Crystal	Symmetry	Functional	Y–Cu nearest-neighbor distance [Å]	Y–Mg nearest-neighbor distance [Å]
orthorhombic Y4MgCu3	Pmmm, No. 47	DFT (r2SCAN)	2.93	3.08